DFT results

(11-20) rhombohedral TlSbPBr surface (No. 160), thickness t = 4.0 Å by DFT-LDA (remark: doubtful: it includes the strain energy of another functional's geometry) -> specific surface energy 0.38 J/m2
Li3Mg3Hg2 (P-6m2), neutral Li vacancy, 24-atom cell, from the pure elements by MACE-MPA-0 (machine-learned potential) -> formation energy E_f 0.79 eV
monoclinic BaGa4Se7 (BGSe) (No. 7), neutral lithium interstitial, 24-site supercell, all Δμ = 0 relative to the elemental phases by r2SCAN meta-GGA (remark: doubtful) -> formation energy E_f -0.61 eV
monoclinic AlGaInP3 (No. 8) by DFT (PBE) -> ε(0) 12.6
(10-10) anti-NiAs-type niobium nitride surface, thickness t = 7.7 Å by DFT (PBEsol) -> electronic density of states near the Fermi level (within about 0.2 eV) 0.462 states/eV per atom
ReNbW2S8, 2D form by MACE-MPA-0 (machine-learned potential) -> mixing energy relative to isostructural WReS4 and WNbS4 sheets -14.02 meV atom⁻¹
(110) rock-salt zirconium nitride surface (No. 225), thickness t = 4.9 Å by DFT (PBEsol) -> work function Φ 3.22 eV [measured: ZrN (Fm-3m): work function = 3.9 eV]
monoclinic Sn2Si3Ge5 (No. 8), antimony substitutional on germanium (site 2 of 5), 1/15 substitution by DFT (PBEsol) -> calculated electronic gap between occupied and empty levels 0.000 eV